Within DD-PBE0 on HSE06 geometries, the silicon-carbon pair (Si_Al–C_O) in α-alumina in R-3c, rhombohedral (charge 0, spin 1/2, about C1 symmetry, nucleus: Al with 5 O at 1.86 to 2.04 Å and 1 C at 2.00 Å, 2.0 Å from the atom with the most spin) (remark: the isotropic part lacks core polarization) is found to have an isotropic ²⁷Al hyperfine coupling a of 32.9 MHz and an axial ²⁷Al hyperfine coupling b (A∥ = a + 2b) of 5.14 MHz.
Within DFT-HSE06, Y on Al's site next to a vacancy of Al in wurtzite AlN in P63mc (charge 0, spin 3/2, about Cs symmetry, nucleus: Al with 4 N at 1.87 to 1.88 Å, 1.88 Å from the atom with the most spin, mean of 2 alike) (remark: the isotropic part lacks core polarization) is found to have an isotropic ²⁷Al hyperfine coupling a of -9.47 MHz and an axial ²⁷Al hyperfine coupling b (A∥ = a + 2b) of 0.39 MHz.